Calculated properties

We ran SevenNet-0 (machine-learned potential) on Mg2CdZnTeSO2 [#6] (remark: doubtful: the cell and its end members may not have kept one structure) and found that its energy of mixing from Mg2CdZnS2O2 and Mg2CdZnTe2O2 in the Pm structure is 48.33 meV/atom.